DFT results

According to DFT-r2SCAN, Al9 Rh2 (space group P21/c) has an interband ε2 (0.5 eV) of 59, an interband ε2 (0.75 eV) of 40, an interband ε2 (1 eV) of 40, an interband ε2 (1.25 eV) of 41, an interband ε2 (1.5 eV) of 35 and an interband ε2 (2 eV) of 28.
According to DFT-r2SCAN, Cu1 Fe1 La2 N1 (space group P4/mmm) has an interband ε2 (0.5 eV) of 42, an interband ε2 (0.75 eV) of 50, an interband ε2 (1 eV) of 28, an interband ε2 (1.25 eV) of 18, an interband ε2 (1.5 eV) of 16 and an interband ε2 (2 eV) of 14.
According to DFT-r2SCAN, Ba1 Ga1 Ge1 Ir2 (space group I4mm) has an interband ε2 (3 eV) of 16 and an interband ε2 (5 eV) of 5.9.
According to DFT-r2SCAN, MgNbRu2 (space group P4/mmm) has an interband ε2 (0.5 eV) of 56, an interband ε2 (0.75 eV) of 24, an interband ε2 (1 eV) of 15, an interband ε2 (1.25 eV) of 12, an interband ε2 (1.5 eV) of 12 and an interband ε2 (2 eV) of 26.